Simulation summary

At the PET-OMat-S (machine-learned potential) level, HfMnCoRh intermetallic (F-43m, cubic) shows an energy of formation of -0.42 eV per atom.
According to HSE06, magnesium tin fluoride (MgSnF6) (Fm-3m, cubic) (remark: doubtful: it includes the strain energy of another functional's geometry) has an energy of formation of -3.04 eV per atom.
According to PET-OMat-S (machine-learned potential), In2BiSe (P4/mmm) has an energy of formation of -0.18 eV per atom.
According to PBEsol, AuSnBi intermetallic (P3m1, trigonal) has an energy of formation of -0.08 eV per atom.